compound & functional & remark & work of separation [J/m²] \\
\hline
PtSe2(0001) [P-3m1] deposited on SnSb2Te4(0001) [R-3m] & r2SCAN+rVV10 & this method failed a lab check: work of separation & 0.27 \\
PtSn2(110) [Fm-3m] deposited on SnO2(100) [P4_2/mnm] & r2SCAN+rVV10 & this method failed a lab check: work of separation & 1.24 \\